Simulation summary

Calculations on CHC(O)O* dissociation into CO2* and CH* on Ru(10-11) with r2SCAN+rVV10//rev-vdW-DF2 (remark: not checked against measurements) yield a reaction energy relative to isolated adsorbed species, without coadsorbate interactions of -1.20 eV.